DFT results

crystal, space group, system, method, smallest distance between the centers of two waveguides for 532 nm light [nm]
HfSnO4, P2/c, -, "MPB, on r²SCAN with the gap of HSE06", 947
LaAuO3, #57, -, "MPB, on r²SCAN with the gap of HSE06", 645
perovskite LaLuO3, -, -, "MPB, on r²SCAN with the gap of HSE06", 954
BaSrMgWO6, #216, -, "MPB, on r²SCAN with the gap of HSE06", 867
KMgSb, P4/nmm, "gap: G0W0, wavelength: 532, height: 106", "MPB, on r²SCAN with the gap of G0W0@r²SCAN", 474